Computed values

Fe6HfGe4Si2 (space group P6/mmm, No. 191), Zn at the Fe position, substitution level 1/18 | DFT-PBEsol (remark: doubtful) | a: 4.924 Å | lattice constant c: 7.807 Å | average bond length at the dopant site (10 nearest neighbors): 2.511 Å | change in cell volume per atom: 0.720 %
WNb3SeTe7 (space group Cm, No. 8) | r2SCAN+rVV10 | a: 6.259 Å | b lattice parameter: 3.614 Å | lattice constant c: 27.76 Å